According to DFT-r2SCAN, Cr2 Nb1 in I4₁/amd has an electronic density of states near the Fermi level (within about 0.4 eV) of 1.029 states/eV per atom and a highest Gamma-point phonon wavenumber of the calculated cell of 408.6 1/cm.

According to DFT-r2SCAN, As1 Ge1 Na1 in P6₃mc has a formation energy from the elements of -0.4 eV per atom.

According to r2SCAN0, Be1 S3 Zn2 in P3m1 has a calculated E_g^dir of 5.136 eV.

According to MACE-MPA-0 (machine-learned potential), Hf3 N1 O1 in R3m has a volume per atom of 14 A^3/atom.

According to DFT-HSE06, Al1 C1 Ti3 in Pm3̄m (+1.2% biaxial strain in the (001) plane) has an electronic density of states near the Fermi level (within about 0.2 eV) of 0.445 states/eV per atom, a strain energy of 5.110 meV/atom and a mean in-plane stress σ_∥ (positive = tensile) of 4.556 GPa.

According to DFT-PBEsol, Al1 Mn2 Pb1 in I4mm (on the lattice of Mn2AlGe) has a lowest Γ-point phonon frequency excluding acoustic modes (imaginary reported as negative) of 79.45 1/cm.

According to PET-OMAD-S (machine-learned potential), Cd1 S3 Sn1 in Pnma has a lowest Γ-point phonon frequency excluding acoustic modes (imaginary reported as negative) of -92.37 1/cm.

According to TPSSh, BaMg2Sb2 in P-3m1 has a calculated E_g^dir of 2.141 eV.

According to DFT-r2SCAN, Mg3ZnO4 in Cmmm (at 2 GPa) has a volume per atom of 9 A^3/atom.

At the r2SCAN0 level, half-Heusler HfNiPb shows a calculated bandgap of 1.0 eV.

At the PBE0 level, Be1 Se1 Te1 Zn1 in R3m shows a volume per atom of 23 A^3/atom.

According to DFT-r2SCAN, Ba1 Lu2 Se4 in Fd3̄m (remark: without LO-TO splitting) has a highest Γ-point phonon frequency of 199 1/cm.

According to SevenNet-l3i5 (machine-learned potential), Al6 As4 Ga1 P3 in R3m has a volume per atom of 22 A^3/atom.

At the AM05 level, Mg2 Se1 Te3 Zn2 in Cm shows a calculated E_g^dir of 1.401 eV.

At the PET-OMat-S (machine-learned potential) level, Hf1 La1 Na1 O4 in P4/nmm shows a lowest Γ-point phonon frequency excluding acoustic modes (imaginary reported as negative) of -61.47 1/cm.

At the DFT-r2SCAN level, Cu1 Nb3 Ru4 in I4/mmm (-2.4% biaxial strain in the (001) plane) shows an electronic density of states near the Fermi level (within about 0.2 eV) of 0.298 states/eV per atom, a strain energy of 21.04 meV/atom and a mean in-plane stress σ_∥ (positive = tensile) of -9.286 GPa.